Calculated properties

| compound | symmetry | system | method | remark | magnetization M [Bohr magnetons per atom] | experiment |
|---|---|---|---|---|---|---|
| Heusler Co2MnGa | Fm-3m | - | r2SCAN meta-GGA | - | 1.1 | saturation moment per atom = 1 μB (cubic Heusler) |
| W₃Mo₃Co₇ | R3m | - | BLYP | - | 0.1 | - |
| Na₇Cr₅O₁₂ | C2/m | - | PBE+U | - | 0.5 | - |
| HfMoWTiO8 | Pmmm | +2% biaxial strain in the (100) plane | revPBE | - | 0.2 | - |
| Bi₂RuAlO₆ | Fm-3m | external pressure of 6 GPa | DFT (PBEsol) | doubtful | 0.1 | - |
| MnFePd6 | P4/mmm | -0.75% biaxial strain in the (001) plane | RPBE | - | 1.1 | - |
| MnNiCl2I2 | Cm | +1.6% uniaxial strain along [001] | DFT-LDA | - | 1.1 | - |
| TiV₃O₈ | Pmm2 | - | r2SCAN meta-GGA | - | 0.2 | - |
| CoCu | P-6m2 | - | DFT-LDA | - | 0.8 | - |
| InCoF₄ | P2₁/c | - | r2SCAN meta-GGA | - | 0.0 | - |
| BaPbRu₂O₆ | P4/mmm | - | DFT (PBE) | doubtful | 0.4 | - |
| KVS₂ | R3m | lattice fixed to that of KVSe₂ | DFT (PBE) | - | 0.5 | - |
| Gd6Cd8Zn15 | Fm-3m | - | PBE+U | - | 1.5 | - |
| Ag₂GaVTe₄ | I-4 | +2% uniaxial strain parallel to [001] | BLYP | - | 0.2 | - |
| CoPd | R-3m | external pressure of 6 GPa | r2SCAN meta-GGA | - | 1.1 | CoPd (phase not stated) at ambient pressure: saturation moment per atom = 1.16 μB |
| AgMn₂BiO₄ | P4/nmm | - | PBE+U | - | 0.0 | - |
| Gd₅Al₂Sb₆ | Pbam | - | PBE+U | - | 2.9 | - |
| Co₃NiSiPb | P3m1 | -0.5% uniaxial strain parallel to [0001] | DFT (PBEsol) | - | 0.4 | - |
| Pd₃Ni₄ | R-3m | in the ferromagnetic phase | DFT (PBEsol) | - | 0.5 | - |
| Fe₂Ni₂O | Cmmm | -0.75% uniaxial strain parallel to [001] | DFT (PBE) | - | 1.5 | - |
| La₂NiSnO₆ | P2₁/c | - | r2SCAN meta-GGA | - | 0.2 | - |
| BaSrMn₂O₆ | Fm-3m | - | r2SCAN meta-GGA | not the ground state | 0.6 | - |
| Ba4Cr3SnO12 | C2/m | - | PBE+U | - | 0.1 | - |
| nickel selenide | F-43m | lattice fixed to that of CuSe | WC | - | 0.0 | - |